First-principles data

Gd₄AsSe₃ in I4/mmm (temperature: 300, mass of: Gd, mass: 78.0) was studied in Boltzmann equation in r²SCAN, with Gd's mass set to 78 (remark: without scattering by electrons or spins; metallic, and in good metals electrons carry most of the heat; the lattice part leaves out scattering by electrons, so may be too high), where its mean lattice thermal conductivity at 300 K by the Boltzmann equation in r2SCAN, with one element's mass changed equals 29.79 W/(m K), its lattice thermal conductivity in its best direction at 300 K by the Boltzmann equation in r2SCAN, with one element's mass changed equals 32.16 W/(m K), its lattice thermal conductivity in its worst direction at 300 K by the Boltzmann equation in r2SCAN, with one element's mass changed equals 25.03 W/(m K), its ratio of the best direction's lattice thermal conductivity to the worst's at 300 K by the Boltzmann equation in r2SCAN, with one element's mass changed equals 1.28, its mean lattice thermal conductivity with one isotope of each element at 300 K by the Boltzmann equation in r2SCAN, with one element's mass changed equals 31.91 W/(m K) and its lattice thermal conductivity along a at 300 K by the Boltzmann equation in r2SCAN, with one element's mass changed equals 32.16 W/(m K). Within Boltzmann equation in r²SCAN+rVV10, with Hg's mass set to 9, ordered Mg₀.₅Hg₀.₅Te in I4̄2d (temperature: 300, mass of: Hg, mass: 9.0) is found to have a mean lattice thermal conductivity at 300 K by the Boltzmann equation in r2SCAN, with one element's mass changed of 2.56 W/(m K), a lattice thermal conductivity in its best direction at 300 K by the Boltzmann equation in r2SCAN, with one element's mass changed of 2.63 W/(m K), a lattice thermal conductivity in its worst direction at 300 K by the Boltzmann equation in r2SCAN, with one element's mass changed of 2.41 W/(m K), a ratio of the best direction's lattice thermal conductivity to the worst's at 300 K by the Boltzmann equation in r2SCAN, with one element's mass changed of 1.09, a mean lattice thermal conductivity with one isotope of each element at 300 K by the Boltzmann equation in r2SCAN, with one element's mass changed of 2.58 W/(m K) and a mean width of the phonons, as a share of their frequency, at 300 K by the Boltzmann equation in r2SCAN, with one element's mass changed of 7.17 %.